Calculated properties

Task: estimate the DFT-PBEsol result for RuCu8 (I4/mmm).
Answer: second-order elastic constant C33 213.8 GPa, second-order elastic constant C44 93.76 GPa, ν (Hill average) 0.364, longitudinal sound velocity v_l (polycrystalline) 5.134 km/s, aggregate shear-wave velocity V_S 2.372 km/s and Debye characteristic temperature from elastic data 351.1 K